DFT results

With DFT (PBEsol), we obtain for PdPt3Se4S4 (space group P-1, #2) a formation energy per atom of -0.29 eV/atom. With DFT (r2SCAN), we obtain for Vac_Cd× (site 4 of 6) in Cd6SSe5 (space group Cm, #8) (24-atom supercell, elemental reference states) a formation enthalpy of 3.96 eV. With DFT (PBE), we obtain for the (11-20) PbGe3 surface (space group P3m1, #156) (6.3 Å thick film) an E_vac − E_F of 4.61 eV. Calculations on LaY2Al3O9 (space group P-3m1) with SevenNet-0 (machine-learned potential) yield a highest phonon frequency at q = 0 for the cell used in the calculation of 813.6 cm⁻¹. Calculations on I substituting for Se (site 5 of 7) in Al8Se7S (space group Pm) (1 in 14) with r2SCAN+D3(BJ) yield a unit-cell parameter a of 6.460 angstrom, a unit cell dimension b of 3.732 angstrom, a c-axis lattice parameter of 16.59 angstrom, a mean dopant–neighbour distance over the 3 closest atoms of 2.832 angstrom and a change in average atomic volume of 1.308 %. Calculations on the (100) θ-Al2O3 surface (space group C2/m, #12) (5.8 Å thick film) with PBE0@PBE yield a calculated VBM–CBM gap of 6.72 eV. In the lab, bulk Al2O3 (θ, C2/m) shows a band gap of 7.4 eV. With DFT (PBEsol), we obtain for the (001) surface of MnFe2Co2 (space group C2/m) (8.9 Å film) a calculated VBM–CBM gap of 0.00 eV. Calculations on Se_Te× in a sheet of WSeTe (in-plane strain ε_xx = ε_yy = +1.2%, 36 atoms per cell) with r2SCAN+rVV10 (remark: doubtful) yield an electron affinity χ of 4.12 eV. With rev-vdW-DF2, we obtain for Sb_S (next to 1 Mo and 2 W) in WMoSSe3 (space group Cm, #8) (1/4 substitution) (remark: doubtful: it includes the strain energy of another functional's geometry) a substitutional energy of 2.96 eV. With AM05, we obtain for neutral antisite vanadium on the Zn sublattice in ZnV2O6 (space group C2, #5) (simulation box of 36 atoms) a net spin magnetic moment per cell of 3 μB and a maximum local spin moment of 1.475 μB. With Stillinger-Weber (force field), we obtain for Cd5SSe2Te2 (space group R3m, #160) (remark: without LO-TO splitting) a top zone-centre optical mode of 345 cm⁻¹. With WC, we obtain for the (11-20) InAlO3 surface (space group R3m, #160) (9.7 Å thick film) (remark: doubtful: it includes the strain energy of another functional's geometry) a surface energy σ of 1.49 J/m^2. Calculations on the (11-20) surface of CdHgTe2 (space group P3m1) (7.0 Å film) with MACE-MPA-0 (machine-learned potential) yield a surface energy σ of 0.12 J/m^2. Calculations on the (111) surface of VPt3 (space group Pm-3m) (4.5 Å film) with BLYP (remark: doubtful) yield an E_vac − E_F of 4.97 eV. With DFT-LDA, we obtain for the (11-20) Zn2SeTe surface (space group P3m1, #156) (6.3 Å thick film) an electron affinity χ of 3.83 eV. Calculations on Cr_Si× in a sheet of CrSiTe3 (30-atom supercell, elemental reference states) with DFT-LDA (remark: doubtful: it includes the strain energy of another functional's geometry) yield a formation enthalpy of 1.71 eV. Calculations on Ni2GaSb (space group Pmn21) with DFT-LDA yield a calculated VBM–CBM gap of 0.00 eV. Calculations on the (10-10) layered hexagonal AlN surface (14.3 Å thick film) with CHGNet 0.3.0 (machine-learned potential) yield a surface energy σ of 1.36 J/m^2. With DFT (PBEsol), we obtain for Cd2ZnSSe2 (space group I-4m2, #119) a calculated largest gap near E_F of 0.912 eV and a calculated occupied-unoccupied gap of 0.912 eV. Calculations on a 2D form of PtS2 (space group P-3m1, #164) (1 ML) with HSEsol yield an electron affinity χ of 4.38 eV. With PBE+D3(BJ), we obtain for CdZnCl4 (space group C2/m) an average electron effective mass of 0.37 m0. Calculations on P_O (site 1 of 4) in SnSiO4 (space group P21, #4) (1/16 substitution) with DFT (PBEsol) yield a net spin magnetic moment per cell of 1 μB and a maximum local spin moment of 0.378 μB. Calculations on Sn3SiGe4 (space group P-43m, #215) with DFT-LDA yield an electronic DOS in a window of about ±0.4 eV centered on the Fermi energy of 0.042 states/eV per atom. Calculations on a 2D form of H2CdO2 with DFT (PBE) yield an ionization energy of 4.18 eV. With DFT (r2SCAN), we obtain for HfZrO4 (space group Pmmn, #59) (remark: doubtful: it includes the strain energy of another functional's geometry) a formation energy per atom of -3.82 eV/atom. Calculations on the (311) Pd surface (10.5 Å thick film) with DFT (PBEsol) yield an average distance from each atom to its closest neighbor of 2.681 angstrom, a slab thickness between the outermost nuclei of 9.128 angstrom and a shortest interatomic distance of 2.654 angstrom. With DFT (PBEsol), we obtain for the (001) body-centered cubic Ta surface (21.3 Å thick film) a calculated VBM–CBM gap of 0.00 eV. In the lab, bulk Ta (Im-3m) shows a band gap of 0 eV (a metal, no gap). Calculations on a sheet of PtSTe with DFT (r2SCAN) (remark: doubtful) yield an electron affinity χ of 5.49 eV. With DFT (PBE), we obtain for the (100) antiferrodistortive SrTiO3 surface (8.3 Å thick film) an electron affinity χ of 3.68 eV. Experimentally, SrTiO3 (perovskite, Pm-3m) has an electron affinity of 4.1 eV. Calculations on the (110) TiNbCu2 surface (space group P4mm, #99) (4.4 Å thick film) with DFT (r2SCAN) yield a surface energy σ of 1.98 J/m^2. Calculations on the (10-10) 2H-CuGaO2 surface (space group P63/mmc, #194) (10.2 Å thick film) with PET-MAD-S 1.6 (machine-learned potential) yield a surface energy σ of 0.87 J/m^2. Calculations on a 2D form of 2H beta-GaSe (N = 2 layers) with PBEsol+D3(BJ) yield an electron affinity χ of 3.80 eV. Experiment gives GaSe (phase not stated) an electron affinity of 3.35 eV.